With r²SCAN, we obtain for AlF6NiTl (space group P312, #149) a mean electron mass of 5.26 electron masses.

With r²SCAN, we obtain for Ca4Te3S (space group Pm-3m) a density of 3.920 g/cm³, a mean distance to the nearest neighbour of 3.123 Å, a lattice constant a of 6.246 Å and a mean distance from the Ca site to its 6 nearest neighbours of 3.123 Å.

With PBEsol+DMFT, we obtain for CHf3N2Ti3 (space group P31m, #157) a largest lasting moment of a d shell in the paramagnet of 0.148 μB, a largest instantaneous moment of a d shell of 1.544 μB and a mass enhancement of the quasiparticles of 1.104.

With r²SCAN, we obtain for Hg2TlAlCl4 (space group Cm) an energy of formation of -1.2 eV per atom.

With DD-RSH-CAM, we obtain for K2CdTiO4 (space group I-4) (+3.38% shear strain between [001] and [110]) a calculated smallest direct gap of 6.823 eV.

With BLYP, we obtain for Al2Cu3Y (space group Cmmm, #65) (remark: doubtful: it includes the strain energy of another functional's geometry) an energy of formation of -0.4 eV per atom.

With r²SCAN, we obtain for CoNiCu6 (space group P4/mmm) a density of 9.093 g/cm³, a mean distance to the nearest neighbour of 2.515 Å, a lattice constant a of 5.050 Å, a lattice constant c of 3.573 Å and a mean distance from the Co site to its 12 nearest neighbours of 2.532 Å.

Calculations on Ag2CuAl2 (space group I4/mmm) (on the lattice of Ag2CuIn2) with vdW-DF3-opt1 yield a density of states within about 0.2 eV of the Fermi level of 0.371 states/eV per atom.

Calculations on Mn5V4 (space group I4/mmm, #139) with PET-OMat-S (machine-learned potential) (remark: without LO-TO splitting) yield a top optical phonon of 363 cm⁻¹.

With SevenNet-l3i5+D3(BJ) (machine-learned potential), we obtain for C22H24Te4 (space group P-1) a lowest optical phonon at the zone centre (negative if imaginary) of 16.70 cm⁻¹.

With optPBE-vdW, we obtain for Zr2TaMn3 (space group P4/mmm) (+0.8% uniaxial strain along [001]) (remark: doubtful) a volume of 16 Å³ per atom.

With HSE12s, we obtain for Cl2FLa (space group P6_3/mmc, #194) (+1.6% biaxial strain in the (0001) plane) a calculated smallest direct gap of 6.079 eV.

Calculations on FeMo4Nb5 (space group P4/mmm, #123) with SevenNet-l3i5 (machine-learned potential) (remark: without LO-TO splitting) yield a top optical phonon of 196 cm⁻¹.

With HSE, we obtain for Ag4Sc5Zn (space group P4/mmm, #123) (-4.5% uniaxial strain along [110]) a calculated band gap of 0.0 eV.

With GGA-PBEsol, we obtain for TiPtSi (space group P-62m) (remark: without LO-TO splitting) a top optical phonon of 411 cm⁻¹.

Calculations on Ir3Ru13 (space group P4/mmm, #123) with PBEsol+DMFT yield a largest lasting moment of a d shell in the paramagnet of 0.576 μB, a largest instantaneous moment of a d shell of 1.669 μB and a mass enhancement of the quasiparticles of 1.742.